With r²SCAN, we obtain for Ni2LiSi2 (space group Pbcm) an average volume per atom of 12.0 Å3/atom.

With r²SCAN, we obtain for V4C2N (space group C2/m) (treated as non-magnetic) a formation energy per atom of -0.81 eV atom⁻¹.

With r²SCAN, we obtain for Th2AsON (space group Cmmm) an average volume per atom of 19.7 Å3/atom.

With r²SCAN+D4, we obtain for HS3Cl3F2 (space group P1) (no spin) a calculated electronic band gap of 2.57 eV.

With r²SCAN+U, we obtain for RuFe3Li2O8 (space group P63mc) a crystal density of 4.76 g/cm³ and a decomposition energy (negative if stable) of 25 meV per atom.

With r²SCAN, we obtain for CuK2O3 (space group Immm) (remark: the magnetic order is undecided) a maximum local moment m_max of 0.38 μB, a μ_0M_s of 0.12 T and a FM stabilisation energy against the most favourable competing order of 0.0 meV per magnetic atom.

Calculations on NaBiZnO4 (space group Pc) with r²SCAN yield an average volume per atom of 14.3 Å3/atom.

Calculations on VCu3O4 (space group I-42m) with HSE06 yield an average volume per atom of 11.9 Å3/atom.

With r²SCAN, we obtain for MnCoSe3 (space group R3c) an average volume per atom of 18.7 Å3/atom.

With r²SCAN, we obtain for PdCa4O6 (space group R-3c) a net magnetization of 0.00 μB per atom.

Calculations on CoLaSi (space group P4/nmm) with r²SCAN yield a net magnetization of 0.00 μB per atom.

With r²SCAN, we obtain for Fe2CaSrO6 (space group R32) a formation energy per atom of -2.26 eV atom⁻¹.

With the free ion's multiplets, we obtain for U4As3N4 (space group Amm2) a free-ion μ_eff of the f ion at 300 K of 3.7 μB.

Calculations on Rb2Se (space group P-62m) with G0W0 with the Bethe-Salpeter equation (from r²SCAN) yield a calculated G0W0+BSE optical gap of 3.11 eV, a lowest direct excitonic transition energy from G₀W₀ and the Bethe–Salpeter equation of 3.11 eV and a calculated exciton binding energy included in the optical gap of 0.32 eV.

With HSE06, we obtain for CrNaSe (space group P4/nmm) a calculated E_g (direct) of 0.25 eV.

With r²SCAN+rVV10, we obtain for NaAgO2 (space group Cmcm) a bulk elastic modulus of 55 GPa.